formula & system & theory & remark & initial-state O 1s core-level binding energy shift relative to the O average in the defect-free film [eV] & initial-state O 1s core-level binding energy shift relative to the same atom in the defect-free structure [eV] \\
\hline
InGaZnO4 (amorphous, quench rate = 3 K/ps) & O atom (bonded to 1 Ga and 2 Zn; to 1 Ga and 3 Zn without the defect; 1.88 Å from the defect) at interstitial H (charge -1; as a hydroxyl; nearest metals Ga at 2.4 Å, In at 2.5 Å, Zn at 2.6 Å, In at 2.6 Å and Ga at 3.5 Å) & DFT-r2SCAN & not checked against measurements; a learned potential made the glass; metals trap two of the electrons, and in HSE06 such forms are almost never as stable as charge +1; includes a lasting rearrangement of the glass; without the cell's charged background, about 0.2 eV higher per unit of positive charge; with the core hole its sign may differ & 0.01 & -0.29 \\